Ba2Pd4Ge3Bi [P-4m2] | r²SCAN | field gradient Vzz (Ba): -1.20 ×10²¹ V/m² | field gradient's asymmetry (Ba): 0.54 | quadrupole coupling size (Ba): 6.85 MHz | highest NQR line (Ba): 3.59 MHz | field gradient Vzz (Bi): -52.5 ×10²¹ V/m² | field gradient's asymmetry (Bi): 0.00
LaTa4O12 [Im-3m] | r²SCAN | volume: 14.4 Å³ per atom
SnMgRb2Cl6 [Fm-3m] | r2SCAN+rVV10 shifted to the HSE06 gap | onset of direct absorption at 10 per μm: 4.30 eV | direct absorption at 589 nm: 0.00 per μm | efficiency of an ideal solar cell 0.5 μm thick by direct absorption: 0.0 %
LiGaCl3 [Pnma] | r²SCAN | mean electron mass: 2.50 electron masses